Computed values

* HfNi (Pnma): DFT (r2SCAN) shear modulus 39 GPa, Young's modulus 108 GPa